Simulation summary

Calculations on a sheet of H2NiO2 (P-3m1) (2 layers) with LDA+U yield a total magnetic moment per atom of 0.40 μB per atom.
With PBEsol, we obtain for the (101) surface of KFe2As2 (I4/mmm) (7.1 Å film) a WF of 3.99 eV.
With LDA, we obtain for the (010) surface of Na2Au2PbGe (Cm) (9.3 Å film) (remark: doubtful: it includes the strain energy of another functional's geometry) a surface energy of 0.77 J/m2.
Calculations on the (110) surface of IrPtAl2 (P4/mmm) (6.1 Å film) with PBE yield a surface energy of 1.88 J/m2.